| Crystal | System | Method | Remark | Hf 4f7/2 core-level shift with respect to the substrate line [eV] |
|---|---|---|---|---|
| a-HfO2 with F coverage of 6.7 nm⁻² | surface Hf atom (bonded to 6 O, and to F of the adsorbate; 3.7 Å below the adsorbate-free surface's top heavy atom) beside intact adsorbed WF6, coverage 0.84 per nm² | HSE06 ΔSCF on r2SCAN+rVV10 geometries | its lab check passed, but had no case like this; one small patch, and a learned potential made the glass; the surface is metastable, as it has a lower form; a bond of the surface opens; less sure for a transition metal in a compound | 0.36 |